DFT results

crystal & case & functional & nuclear quadrupole coupling constant of ¹⁷O [MHz] & net unpaired spin inside the atomic Voronoi polyhedron [electrons] \\
\hline
m-HfO₂ & C–S defect pair (C_O–S_O), charge +1, spin 1/2, on the O site with 3 Hf at a mean 2.08 Å and the O site with 3 Hf at a mean 2.08 Å, about C1 symmetry, nucleus: O with 3 Hf at 2.04 to 2.16 Å, 3.93 Å from the atom with the most spin & r2SCAN on HSE06 geometries & 0.95 & 0.022 \\